Task: estimate the r2SCAN result for Zr2SnN [P6_3/mmc, no. 194].
Answer: absorptive part of the interband relative permittivity at 3 eV 13 and absorptive part of the interband relative permittivity at 5 eV 7.8